DFT results

Crystal & Method & Remark & Energy required to break the bond at T = 0 K [eV] \\
\hline
the gas-phase dissociation BF3(OMe2) → BF3 + Me2O & ωB97M-V//ωB97X-D3(BJ) & not checked against measurements & 0.60 \\